Relaxed structures from a DFT study of Si on Hf's site in a stack of amorphous HfO2 between TiN(001) electrodes

They can include metastable forms and reference structures, such as a clean host or a free molecule. Learned potentials proposed many of the starting structures, and made any amorphous part.

A periodic cell (Hf52N65O106SiTi65), relaxed in r2SCAN:
289
Lattice="10.79 0 0 0 10.79 0 -0.3902 -0.1193 27.2244" pbc="T T T"
Ti 4.061 3.217 0
Ti 5.693 5.717 0.046
N 1.142 6.935 0.049
N 9.421 8.639 0.011
N 0.319 0.307 0.079
Ti 2.398 0.712 0.06
N 4.473 1.155 0.083
Ti 6.53 1.666 0.08
N 8.62 1.984 0.083
Ti 10.689 2.309 0.103
Ti 8.158 4.061 0.074
Ti 1.616 4.92 0.068
N 7.77 6.144 0.068
Ti 9.843 6.548 0.098
Ti 3.238 7.337 0.071
Ti 7.31 8.138 0.082
Ti 0.747 9.031 0.116
Ti 4.868 9.872 0.089
Ti 9.064 10.767 0.127
N 10.693 2.386 2.146
Ti 1.992 2.794 2.114
N 4.048 3.226 2.107
Ti 6.114 3.63 2.109
N 8.191 4.055 2.143
Ti 10.28 4.469 2.104
N 1.565 4.871 2.126
Ti 3.62 5.302 2.107
N 5.701 5.713 2.113
N 3.22 7.367 2.135
N 7.361 8.21 2.142
Ti 9.437 8.611 2.1
Ti 2.808 9.445 2.073
Ti 6.935 10.299 2.08
Ti 0.316 0.326 2.179
N 2.391 0.729 2.151
Ti 4.467 1.144 2.161
N 6.535 1.57 2.155
Ti 8.614 1.978 2.167
Ti 7.771 6.138 2.16
N 9.854 6.54 2.158
Ti 1.146 6.938 2.163
Ti 5.302 7.79 2.151
N 0.732 9.029 2.174
N 4.873 9.863 2.161
N 9.029 10.701 2.171
Ti 10.682 2.388 4.242
N 1.968 2.803 4.248
Ti 4.038 3.235 4.242
N 6.115 3.639 4.232
Ti 8.193 4.051 4.247
N 10.273 4.465 4.241
Ti 1.566 4.875 4.23
N 3.626 5.296 4.247
Ti 5.691 5.714 4.241
N 5.294 7.785 4.246
N 0.308 0.315 4.291
Ti 2.377 0.716 4.293
N 4.456 1.148 4.281
Ti 6.545 1.548 4.284
N 8.613 1.974 4.268
N 7.783 6.129 4.257
Ti 9.859 6.546 4.278
N 1.142 6.954 4.252
Ti 3.213 7.383 4.25
Ti 7.374 8.22 4.264
N 9.442 8.617 4.268
Ti 0.727 9.038 4.269
N 2.803 9.448 4.266
Ti 4.876 9.851 4.28
N 6.95 10.278 4.267
Ti 9.023 10.684 4.297
Ti 4.442 1.165 6.346
Ti 6.112 3.618 6.34
N 5.704 5.711 6.326
Ti 1.127 6.958 6.336
Ti 5.306 7.814 6.345
Ti 0.312 0.33 6.407
N 2.377 0.748 6.419
N 6.525 1.554 6.379
Ti 8.59 1.974 6.377
N 10.673 2.388 6.402
Ti 1.952 2.792 6.373
N 4.035 3.209 6.363
N 8.194 4.04 6.351
Ti 10.287 4.463 6.354
N 1.554 4.875 6.386
Ti 3.636 5.261 6.405
Ti 7.787 6.115 6.365
N 9.863 6.533 6.374
N 3.219 7.371 6.356
N 7.376 8.204 6.371
Ti 9.456 8.607 6.416
N 0.723 9.037 6.377
N 4.869 9.875 6.389
Ti 6.941 10.273 6.438
N 9.02 10.688 6.417
Ti 2.792 9.47 6.454
Ti 6.534 1.559 8.431
Ti 4.046 3.246 8.441
N 6.116 3.627 8.381
Ti 8.187 3.974 8.406
Ti 5.703 5.728 8.379
Ti 9.945 6.497 8.439
N 1.156 6.959 8.439
Ti 3.235 7.33 8.358
Ti 7.358 8.225 8.431
Ti 0.714 8.99 8.43
Ti 4.914 9.834 8.435
Ti 2.304 0.797 8.514
N 1.935 2.817 8.482
N 10.272 4.46 8.451
Ti 1.514 4.867 8.515
N 7.795 6.104 8.494
N 5.3 7.792 8.45
Ti 8.998 10.705 8.499
N 0.286 0.332 8.591
N 8.552 1.957 8.552
Ti 10.642 2.45 8.554
N 3.635 5.295 8.553
N 9.477 8.602 8.59
N 2.821 9.418 8.555
N 6.933 10.247 8.654
N 4.421 1.211 8.864
O 5.724 5.708 10.433
O 10.352 2.298 10.531
O 8.171 4.027 10.467
O 7.612 8.124 10.496
O 0.747 9.16 10.522
O 2.286 0.521 10.609
O 6.388 1.426 10.629
O 4.188 3.145 10.596
O 1.684 5.134 10.575
Hf 7.678 5.958 10.632
O 9.826 6.46 10.604
Si 4.656 1.472 10.719
Hf 3.776 5.227 10.722
Hf 2.843 9.293 10.662
O 8.933 10.665 10.713
O 4.737 10.312 10.753
O 3.432 7.334 11.043
Hf 0.288 0.566 11.181
Hf 9.71 8.469 11.155
Hf 6.745 9.892 11.243
Hf 8.288 2.21 11.284
Hf 0.543 5.57 12.157
O 4.223 1.511 12.43
O 5.699 8.469 12.491
O 8.334 8.991 12.633
O 7.642 6.113 12.686
O 1.277 1.338 12.788
O 9.589 1.569 12.837
O 7.229 3.042 12.789
O 4.245 5.374 12.784
O 10.511 7.394 12.769
O 2.647 9.21 12.803
O -0.105 9.901 12.769
O 7.02 0.274 12.922
O 1.909 3.967 13.011
O 10.022 4.315 12.974
Hf 3.98 7.449 13.214
O 1.895 6.57 13.5
Hf 2.859 0.398 13.587
Hf 3.824 3.543 13.608
Hf 7.187 7.773 13.791
Hf 8.991 10.632 13.781
Hf 0.416 2.829 13.921
Hf 7.794 4.49 13.899
Hf 0.857 8.45 14.115
O 5.47 7.154 14.646
O 2.551 2.136 14.722
O 4.458 10.3 14.68
Hf 6.159 0.701 14.76
O 5.032 2.318 14.986
O 7.394 9.396 15
O 6.274 4.695 15.128
O 2.954 7.881 15.141
O 1.788 10.158 15.098
O 8.103 1.154 15.174
O 8.188 6.548 15.347
O 9.974 9.579 15.301
O 8.976 3.87 15.392
O 3.463 4.479 15.404
O 0.615 4.611 15.418
O -0.009 1.572 15.508
Hf 2.08 5.955 15.578
O 0.322 7.145 15.769
Hf 9.786 5.508 16.396
Hf 6.228 6.224 16.387
Hf 3.765 9.418 16.398
Hf 3.57 2.599 16.541
Hf 0.474 10.643 16.609
O 6.235 -0.028 16.719
Hf 9.083 2.285 16.652
Hf 8.062 9.628 16.919
O 3.264 0.667 17.029
O 4.808 7.773 17.093
O 9.393 0.409 17.393
O 7.42 2.424 17.682
O 10.24 3.646 17.698
O 7.692 5.276 17.7
O 2.121 6.347 17.653
O 2 9.288 17.677
O 5.032 5.2 17.79
O 7.276 7.883 17.831
O 4.992 2.496 17.944
O 2.42 3.565 17.957
O 10.159 9.089 17.975
O 1.037 1.084 18.137
O 10.074 6.408 18.262
O 4.505 9.895 18.446
Hf 0.824 7.737 18.504
Hf 5.985 0.819 18.661
Hf 6.418 3.854 18.664
O 7.609 10.42 18.824
Hf 3.307 5.216 18.931
Hf 2.699 0.11 19.044
Hf 5.392 8.107 19.032
Hf 0.71 2.88 19.121
Hf 8.328 6.529 19.396
Hf 9.562 10.383 19.573
O 9.76 1.604 19.779
O 3.809 7.048 19.909
O 6.833 2.121 20.067
O 6.394 6.645 20.075
O 0.736 10.038 20.105
O 4.446 1.016 20.163
O 4.711 4.21 20.21
O 7.628 4.546 20.23
O 8.672 8.489 20.18
O 1.973 1.636 20.424
O 2.072 4.357 20.38
O 1.166 7.088 20.377
O 10.356 3.822 20.549
O 5.984 9.368 20.576
O 3.081 9.644 20.745
Hf 8.548 2.805 20.855
O 9.374 6.258 21.192
Hf 3.448 2.85 21.487
Hf 0.449 5.366 21.498
Hf 5.769 5.373 21.667
Hf 1.531 -0.014 21.835
Hf 2.805 7.642 21.756
Hf 7.678 9.075 21.832
Hf 4.74 10.445 21.792
O 9.081 10.627 21.781
O 3.322 0.962 22.544
O 4.181 6.171 22.649
O 6.67 7.244 22.629
O 4.986 3.509 22.695
O 8.437 2.374 22.766
O 1.731 6.238 22.815
O 4.302 8.668 22.753
O 2.226 3.546 22.947
O 1.741 9.119 22.923
O 7.098 4.789 23.014
O 6.451 10.379 22.953
O 0.555 1.202 23.056
O 10.089 4.818 23.12
Hf 8.556 6.208 23.066
O 9.001 8.217 23.111
Hf 9.445 0.991 23.59
Hf 2.957 5.239 24.3
Hf 5.176 7.559 24.29
Hf 5.933 3.6 24.61
Hf 1.725 2.392 24.678
O 5.12 5.56 24.988
O 3.088 7.26 24.982
Hf 2.322 9.278 24.986
O 8.565 10.525 24.959
O 6.104 1.617 25.078
O 10.352 2.306 25.059
O 3.61 3.314 25.104
Hf 9.841 4.32 25.112
O 9.248 6.392 25.062
O 6.937 8.278 25.123
Hf 9.203 8.478 25.132
O 4.543 9.539 25.126
Hf 6.395 10.45 25.073
O 2.133 0.51 25.177
O 7.856 3.89 25.25
O 1.197 4.567 25.158
O 0.336 8.936 25.224
N 1.602 2.641 27.081
N 5.723 3.561 27.077
N 9.897 4.338 27.217
N 3.237 5.184 27.196
N 4.911 7.658 27.221
N 2.427 9.298 27.151
N 6.559 10.21 27.189

A periodic cell (Hf52N65O106SiTi65), relaxed in r2SCAN:
289
Lattice="10.79 0 0 0 10.79 0 -0.3902 -0.1193 27.2244" pbc="T T T"
Ti 5.689 5.713 0.039
N 1.137 6.932 0.042
N 9.417 8.636 0.007
N 0.315 0.305 0.073
Ti 2.393 0.708 0.054
N 4.469 1.152 0.078
Ti 6.527 1.664 0.073
N 8.616 1.981 0.077
Ti 10.686 2.306 0.098
Ti 8.155 4.058 0.069
Ti 1.613 4.916 0.063
N 7.766 6.141 0.062
Ti 9.839 6.545 0.091
Ti 3.234 7.334 0.063
Ti 7.306 8.133 0.074
Ti 0.745 9.029 0.11
Ti 4.864 9.871 0.082
Ti 9.061 10.764 0.122
N 2.387 0.727 2.144
N 6.533 1.568 2.147
N 10.689 2.384 2.142
Ti 1.988 2.793 2.105
N 4.044 3.224 2.102
Ti 6.112 3.627 2.099
N 8.187 4.052 2.138
Ti 10.275 4.465 2.099
N 1.562 4.868 2.12
Ti 3.617 5.299 2.102
N 5.697 5.71 2.106
N 3.216 7.364 2.127
Ti 5.297 7.787 2.143
N 7.358 8.207 2.133
Ti 9.435 8.607 2.095
Ti 2.804 9.442 2.064
N 4.87 9.86 2.149
Ti 6.932 10.297 2.073
Ti 0.311 0.324 2.173
Ti 4.463 1.143 2.156
Ti 8.611 1.976 2.16
Ti 7.767 6.135 2.154
N 9.85 6.537 2.152
Ti 1.143 6.934 2.155
N 0.728 9.027 2.166
N 9.026 10.698 2.164
Ti 10.679 2.385 4.238
N 1.963 2.801 4.244
Ti 4.033 3.239 4.239
N 6.112 3.637 4.227
Ti 8.188 4.048 4.242
N 10.268 4.462 4.237
Ti 1.56 4.871 4.223
N 3.621 5.295 4.239
Ti 5.688 5.71 4.232
N 7.78 6.125 4.249
N 1.136 6.952 4.243
Ti 3.207 7.38 4.241
N 5.29 7.781 4.233
N 0.302 0.313 4.287
Ti 2.367 0.713 4.283
N 4.453 1.146 4.268
Ti 6.547 1.548 4.276
N 8.612 1.972 4.264
Ti 9.855 6.541 4.273
Ti 7.372 8.217 4.258
N 9.438 8.613 4.26
Ti 0.722 9.036 4.261
N 2.798 9.447 4.256
Ti 4.874 9.845 4.265
N 6.948 10.275 4.258
Ti 9.02 10.683 4.287
Ti 4.439 1.157 6.295
Ti 6.105 3.61 6.338
N 8.188 4.034 6.348
N 5.7 5.708 6.318
Ti 1.116 6.955 6.325
N 3.213 7.37 6.336
Ti 5.305 7.818 6.326
Ti 0.321 0.331 6.405
N 2.381 0.748 6.42
N 6.516 1.55 6.373
Ti 8.579 1.968 6.377
N 10.67 2.384 6.401
Ti 1.955 2.788 6.374
N 4.032 3.206 6.362
Ti 10.284 4.458 6.35
N 1.55 4.872 6.382
Ti 3.631 5.256 6.388
Ti 7.785 6.109 6.357
N 9.856 6.529 6.366
N 7.372 8.203 6.36
Ti 9.449 8.605 6.403
N 0.72 9.037 6.371
Ti 2.792 9.475 6.44
N 4.864 9.874 6.38
Ti 6.924 10.274 6.426
N 9.015 10.686 6.413
Ti 3.22 7.338 8.317
Ti 6.52 1.544 8.431
Ti 4.035 3.26 8.431
N 6.107 3.626 8.384
Ti 8.175 3.967 8.403
N 10.267 4.455 8.447
Ti 5.698 5.733 8.37
Ti 9.939 6.49 8.43
N 1.148 6.957 8.427
N 5.295 7.785 8.418
Ti 7.362 8.225 8.417
Ti 0.697 8.988 8.425
Ti 2.312 0.79 8.534
N 1.934 2.818 8.49
Ti 1.511 4.869 8.516
N 3.628 5.308 8.55
N 7.791 6.099 8.489
N 2.81 9.415 8.543
Ti 4.918 9.804 8.468
Ti 8.99 10.703 8.495
N 0.282 0.329 8.584
N 8.542 1.951 8.551
Ti 10.646 2.447 8.553
N 9.469 8.596 8.573
N 6.937 10.247 8.626
N 4.402 1.239 9.021
O 5.722 5.745 10.422
O 10.356 2.289 10.531
O 8.163 4.018 10.464
O 7.608 8.115 10.491
O 0.718 9.139 10.511
O 2.257 0.476 10.617
O 1.676 5.142 10.574
Hf 7.679 5.951 10.632
O 9.82 6.454 10.603
O 4.806 9.934 10.607
O 6.389 1.426 10.65
Si 4.711 1.695 10.739
O 4.23 3.284 10.662
Hf 3.766 5.318 10.733
Hf 2.851 9.284 10.651
O 8.935 10.659 10.71
O 3.409 7.337 11.1
Hf 0.28 0.543 11.178
Hf 9.7 8.459 11.16
Hf 8.309 2.201 11.28
Hf 6.715 9.842 11.258
Hf 0.539 5.57 12.163
O 4.232 1.468 12.362
O 5.714 8.449 12.551
O 8.334 8.971 12.647
O 7.64 6.099 12.69
O 1.276 1.339 12.782
O 9.586 1.56 12.841
O 7.23 3.029 12.783
O 4.25 5.408 12.803
O 10.502 7.388 12.776
O 2.647 9.222 12.806
O -0.109 9.896 12.77
O 7.003 0.25 12.936
O 1.91 3.979 13.015
O 10.021 4.305 12.97
Hf 3.986 7.473 13.248
O 1.884 6.577 13.517
Hf 2.858 0.402 13.581
Hf 3.818 3.588 13.628
Hf 7.205 7.753 13.82
Hf 8.979 10.622 13.78
Hf 0.417 2.822 13.92
Hf 7.79 4.473 13.898
Hf 0.85 8.457 14.113
O 2.547 2.147 14.713
O 5.478 7.151 14.683
O 4.454 10.296 14.678
Hf 6.158 0.693 14.767
O 5.016 2.31 14.958
O 7.401 9.39 15.014
O 6.271 4.684 15.129
O 1.783 10.17 15.088
O 8.1 1.152 15.174
O 2.952 7.89 15.154
O 9.977 9.577 15.299
O 8.973 3.864 15.394
O 3.462 4.491 15.413
O 0.611 4.613 15.42
O 8.192 6.534 15.363
O -0.008 1.575 15.511
Hf 2.066 5.966 15.585
O 0.317 7.15 15.785
Hf 9.783 5.5 16.405
Hf 6.221 6.212 16.399
Hf 3.769 9.42 16.405
Hf 3.564 2.593 16.541
Hf 0.473 10.645 16.605
O 6.228 -0.037 16.725
Hf 9.079 2.281 16.653
Hf 8.066 9.618 16.929
O 3.257 0.665 17.026
O 4.796 7.767 17.11
O 9.392 0.406 17.394
O 7.419 2.416 17.688
O 10.236 3.643 17.7
O 7.689 5.265 17.71
O 2.116 6.346 17.66
O 1.995 9.288 17.674
O 5.025 5.188 17.793
O 7.27 7.875 17.836
O 4.991 2.486 17.936
O 2.417 3.559 17.954
O 10.147 9.083 17.975
O 1.033 1.082 18.137
O 10.069 6.403 18.269
Hf 0.816 7.737 18.504
O 4.499 9.896 18.451
Hf 5.981 0.811 18.666
Hf 6.413 3.845 18.669
O 7.608 10.418 18.828
Hf 3.3 5.213 18.932
Hf 2.692 0.108 19.045
Hf 5.385 8.104 19.039
Hf 0.706 2.877 19.123
Hf 8.321 6.524 19.399
Hf 9.559 10.381 19.576
O 9.758 1.601 19.782
O 3.804 7.042 19.914
O 6.828 2.115 20.071
O 6.387 6.641 20.077
O 0.734 10.032 20.1
O 4.44 1.017 20.166
O 4.704 4.202 20.21
O 7.617 4.541 20.24
O 8.665 8.486 20.181
O 1.966 1.631 20.425
O 2.064 4.352 20.376
O 1.161 7.087 20.378
O 10.348 3.822 20.547
O 5.98 9.371 20.576
O 3.076 9.643 20.745
Hf 8.544 2.801 20.858
O 9.367 6.256 21.193
Hf 3.445 2.844 21.485
Hf 0.442 5.364 21.495
Hf 5.764 5.366 21.667
Hf 1.524 -0.019 21.834
Hf 2.799 7.638 21.755
Hf 7.672 9.072 21.833
Hf 4.734 10.443 21.795
O 9.079 10.624 21.781
O 3.314 0.957 22.546
O 4.176 6.167 22.648
O 6.665 7.242 22.628
O 4.982 3.504 22.693
O 8.433 2.371 22.768
O 1.725 6.233 22.813
O 4.297 8.664 22.752
O 2.222 3.543 22.944
O 1.734 9.114 22.92
O 7.091 4.787 23.018
O 6.447 10.378 22.951
O 0.55 1.2 23.053
O 10.083 4.815 23.117
Hf 8.55 6.205 23.066
O 8.997 8.213 23.109
Hf 9.441 0.988 23.589
Hf 2.953 5.235 24.297
Hf 5.172 7.555 24.288
Hf 5.93 3.597 24.609
Hf 1.721 2.388 24.672
O 5.115 5.557 24.985
O 3.083 7.257 24.978
Hf 2.319 9.275 24.982
O 8.561 10.522 24.957
O 6.101 1.614 25.074
O 10.349 2.303 25.057
O 3.606 3.31 25.099
Hf 9.838 4.317 25.109
O 9.245 6.389 25.06
O 6.934 8.275 25.119
Hf 9.2 8.475 25.128
O 4.539 9.537 25.121
Hf 6.392 10.447 25.07
O 2.128 0.507 25.173
O 7.854 3.886 25.247
O 1.193 4.563 25.154
O 0.332 8.934 25.22
N 1.598 2.638 27.078
N 5.719 3.558 27.07
N 2.423 9.296 27.145
Ti 3.666 3.094 27.218
N 9.894 4.335 27.213
N 3.233 5.18 27.19
N 4.908 7.656 27.213
N 6.555 10.207 27.184

A periodic cell (Hf52N65O106SiTi65), relaxed in r2SCAN:
289
Lattice="10.79 0 0 0 10.79 0 -0.3902 -0.1193 27.2244" pbc="T T T"
N 10.308 4.422 -0.001
Ti 5.713 5.685 0.042
N 1.166 6.901 0.042
N 9.441 8.609 0.011
N 0.337 0.277 0.071
Ti 2.416 0.682 0.057
N 4.497 1.123 0.057
Ti 6.554 1.637 0.076
N 8.644 1.954 0.071
Ti 10.705 2.278 0.099
Ti 8.178 4.028 0.071
Ti 1.639 4.889 0.067
N 7.79 6.112 0.063
Ti 9.868 6.517 0.097
Ti 3.255 7.301 0.062
Ti 7.332 8.102 0.075
Ti 0.763 8.996 0.111
Ti 4.883 9.842 0.086
Ti 9.091 10.737 0.125
N 2.42 0.697 2.135
Ti 4.498 1.113 2.144
N 6.566 1.539 2.148
N 10.722 2.354 2.142
Ti 2.017 2.763 2.106
N 4.077 3.192 2.1
Ti 6.147 3.598 2.101
N 8.222 4.025 2.148
Ti 10.309 4.438 2.102
N 1.593 4.838 2.124
Ti 3.647 5.265 2.105
N 5.731 5.677 2.106
N 3.249 7.331 2.124
Ti 5.334 7.754 2.145
N 7.39 8.173 2.137
Ti 9.461 8.573 2.093
Ti 2.836 9.408 2.064
N 4.903 9.83 2.142
Ti 6.967 10.268 2.077
Ti 0.341 0.291 2.177
Ti 8.645 1.949 2.156
Ti 7.805 6.102 2.15
N 9.882 6.507 2.161
Ti 1.169 6.905 2.155
N 0.757 8.995 2.165
N 9.057 10.668 2.164
N 4.495 1.112 4.238
N 2.01 2.77 4.231
Ti 4.078 3.194 4.232
N 6.154 3.603 4.231
Ti 8.232 4.017 4.25
N 10.309 4.431 4.241
Ti 1.601 4.842 4.224
N 3.666 5.258 4.243
Ti 5.735 5.673 4.233
N 1.177 6.919 4.245
Ti 3.248 7.343 4.242
N 5.33 7.751 4.234
N 2.84 9.412 4.242
Ti 4.916 9.824 4.24
N 6.986 10.243 4.248
N 0.349 0.281 4.279
Ti 2.426 0.684 4.256
Ti 6.576 1.52 4.268
N 8.647 1.942 4.277
Ti 10.723 2.357 4.25
N 7.817 6.092 4.259
Ti 9.89 6.51 4.279
Ti 7.412 8.181 4.261
N 9.477 8.582 4.258
Ti 0.759 9.001 4.258
Ti 9.056 10.648 4.288
Ti 4.49 1.119 6.336
Ti 6.162 3.594 6.346
N 5.747 5.671 6.334
Ti 1.181 6.916 6.329
N 3.261 7.333 6.33
Ti 5.344 7.751 6.321
Ti 0.352 0.289 6.382
N 2.422 0.704 6.382
N 6.572 1.521 6.366
Ti 8.652 1.943 6.412
N -0.06 2.356 6.377
Ti 2.006 2.767 6.351
N 4.086 3.179 6.365
N 8.24 4.009 6.358
Ti 10.327 4.428 6.359
N 1.603 4.843 6.384
Ti 3.688 5.249 6.396
Ti 7.813 6.073 6.393
N 9.902 6.5 6.378
N 7.419 8.164 6.365
Ti 9.501 8.581 6.404
N 0.767 8.996 6.363
Ti 2.837 9.415 6.412
N 4.92 9.828 6.355
Ti 6.99 10.234 6.407
N 9.065 10.652 6.393
Ti 3.279 7.304 8.318
Ti 6.482 1.513 8.404
Ti 4.09 3.15 8.439
N 6.162 3.591 8.404
Ti 8.231 3.988 8.408
Ti 5.748 5.671 8.403
Ti 9.986 6.47 8.444
N 1.207 6.928 8.431
N 5.339 7.748 8.4
Ti 7.397 8.178 8.425
Ti 0.746 8.961 8.414
Ti 4.974 9.832 8.431
N 0.355 0.287 8.537
Ti 2.469 0.738 8.477
N 4.487 1.113 8.452
Ti 0.015 2.422 8.46
N 2.027 2.778 8.473
N 10.327 4.425 8.463
Ti 1.57 4.853 8.519
N 7.835 6.07 8.544
N 2.863 9.374 8.521
Ti 9.038 10.62 8.459
N 8.614 1.931 8.595
N 3.691 5.265 8.595
N 9.515 8.569 8.583
N 6.987 10.227 8.615
O 10.612 2.273 10.444
O 5.764 5.743 10.465
O 7.638 8.109 10.533
O 0.783 9.124 10.506
O 4.863 9.873 10.533
O 2.379 0.47 10.575
O 1.728 5.133 10.576
O 9.861 6.467 10.627
Hf 2.933 9.282 10.636
O 9.044 10.628 10.611
O 6.456 1.49 10.702
O 4.351 3.269 10.692
O 8.152 3.985 10.676
Hf 7.719 5.954 10.686
Hf 8.626 2.066 10.774
Hf 3.796 5.318 10.795
Hf 0.45 0.494 11.115
O 3.434 7.341 11.131
Hf 9.715 8.516 11.148
Hf 6.691 9.836 11.29
Si 5.332 2.316 11.57
Hf 0.578 5.662 12.127
O 4.331 1.554 12.64
O 9.405 1.629 12.63
O 5.754 8.456 12.577
O 6.061 3.297 12.694
O 8.346 9.056 12.663
O -0.124 9.988 12.699
O 1.284 1.387 12.768
O 7.662 6.012 12.848
O 10.474 7.457 12.781
O 2.661 9.301 12.799
O 10.203 4.296 12.895
O 4.31 5.554 12.879
O 6.889 0.254 12.95
O 2.133 4.07 13.068
Hf 4.004 7.546 13.283
O 1.862 6.648 13.524
Hf 2.863 0.483 13.621
Hf 8.952 -0.014 13.726
Hf 4.043 3.746 13.848
Hf 7.533 4.228 13.794
Hf 0.609 2.972 13.889
Hf 7.282 7.803 13.889
Hf 0.83 8.553 14.076
O 4.404 10.326 14.74
Hf 6.123 0.695 14.837
O 7.899 1.715 14.818
O 2.585 2.224 14.771
O 5.521 7.321 14.765
O 6.194 4.801 15.035
O 7.462 9.611 15.008
O 10.057 9.57 15.127
O 1.779 10.248 15.111
O 5.047 2.362 15.205
O 2.923 7.936 15.169
O 8.816 4.139 15.325
O -0.08 1.674 15.372
O 0.574 4.663 15.414
O 3.466 4.594 15.581
Hf 2.012 6.027 15.582
O 8.117 6.874 15.601
O 0.273 7.203 15.803
Hf 9.723 5.633 16.384
Hf 3.663 9.446 16.43
Hf 0.343 -0.052 16.513
Hf 8.965 2.423 16.483
Hf 6.144 6.33 16.473
Hf 3.525 2.6 16.627
O 6.253 -0.001 16.778
O 9.158 0.464 16.886
Hf 8.029 9.566 16.994
O 3.155 0.694 17.076
O 4.676 7.765 17.172
O 10.159 3.684 17.634
O 7.395 2.479 17.665
O 7.597 5.309 17.729
O 2.011 6.378 17.693
O 1.909 9.311 17.68
O 4.967 5.19 17.816
O 4.942 2.447 18.036
O 2.333 3.561 17.998
O 7.095 7.888 17.957
O 10.042 9.237 17.969
O 0.872 1.077 18.122
O 9.951 6.508 18.27
Hf 0.724 7.798 18.516
O 4.442 9.937 18.451
Hf 5.966 0.793 18.731
Hf 6.351 3.844 18.668
O 7.702 10.509 18.818
Hf 3.217 5.234 18.938
Hf 2.598 0.116 19.046
Hf 0.598 2.884 19.073
Hf 5.266 8.129 19.105
Hf 8.214 6.516 19.434
O 9.671 1.584 19.793
Hf 9.514 10.355 19.763
O 3.713 7.033 19.942
O 6.801 2.126 20.083
O 0.717 10.013 20.105
O 4.398 1.038 20.223
O 4.633 4.211 20.222
O 6.298 6.688 20.16
O 8.603 8.475 20.217
O 7.521 4.563 20.251
O 1.903 1.634 20.405
O 2.003 4.371 20.395
O 1.08 7.112 20.382
O 10.272 3.851 20.492
O 5.979 9.469 20.533
O 3.061 9.641 20.742
Hf 8.495 2.832 20.87
O 9.294 6.234 21.209
Hf 3.409 2.837 21.458
Hf 0.397 5.372 21.482
Hf 5.718 5.328 21.684
Hf 2.754 7.626 21.779
Hf 4.7 10.45 21.815
O 9.064 10.553 21.839
Hf 1.517 -0.024 21.859
Hf 7.605 9.006 21.889
O 3.267 0.944 22.564
O 4.953 3.479 22.687
O 4.137 6.149 22.656
O 6.635 7.209 22.676
O 4.287 8.641 22.736
O 8.4 2.322 22.757
O 1.682 6.214 22.812
O 1.716 9.106 22.928
O 2.215 3.518 22.953
O 7.073 4.737 23.008
O 6.423 10.344 22.964
O 0.524 1.188 23.053
O 10.059 4.772 23.107
Hf 8.524 6.158 23.098
O 8.978 8.166 23.119
Hf 9.431 0.99 23.633
Hf 2.956 5.203 24.283
Hf 5.159 7.535 24.31
Hf 5.938 3.568 24.609
Hf 1.739 2.366 24.683
O 5.123 5.532 24.978
O 3.079 7.229 24.975
Hf 2.322 9.251 24.998
O 8.566 10.49 24.964
O 6.128 1.588 25.064
O 10.356 2.283 25.068
O 3.62 3.285 25.098
Hf 9.86 4.304 25.123
O 9.266 6.362 25.071
O 6.94 8.25 25.127
Hf 9.211 8.446 25.134
O 4.543 9.511 25.119
Hf 6.398 10.417 25.088
O 2.131 0.48 25.168
O 7.871 3.874 25.238
O 1.204 4.541 25.156
O 0.34 8.904 25.223
N 1.622 2.61 27.073
N 5.744 3.531 27.064
N 2.442 9.265 27.148
Ti 3.697 3.063 27.219
N 3.26 5.151 27.195
N 4.93 7.624 27.202
N 6.58 10.177 27.193
